Computed values

a-InGaZnO4, O atom (bonded to 3 In and 1 Ga; 3.69 Å from the defect) at interstitial H (charge +1; as a hydroxyl; nearest metals Zn at 2.4 Å, Zn at 2.5 Å, Zn at 2.6 Å, In at 2.7 Å and Zn at 2.9 Å) | LAK on r²SCAN geometries (remark: such values missed their lab check; a learned potential made the glass; includes a lasting rearrangement of the glass) | ¹⁷O quadrupolar coupling constant C_Q: -2.88 MHz